[r2SCAN meta-GGA] monoclinic Ba4Ir2Ga3 (C2/m, #12), recoil-free γ-ray resonance absorption by iridium-193: Ir isomer shift relative to Ir metal = 0.56 mm/s, quadrupole splitting (QS) at the Ir site = 4.25 mm/s, EFG Vzz (Ir) = 26.5 ×10²¹ V/m², asymmetry parameter η of the Ir EFG tensor = 0.51
[r2SCAN meta-GGA] trigonal FePdIrO6 (P-31c, #163), recoil-free γ-ray resonance absorption by iridium-193: Ir isomer shift relative to Ir metal = 0.09 mm/s, quadrupole splitting (QS) at the Ir site = 1.93 mm/s, EFG Vzz (Ir) = 12.5 ×10²¹ V/m², asymmetry parameter η of the Ir EFG tensor = 0.00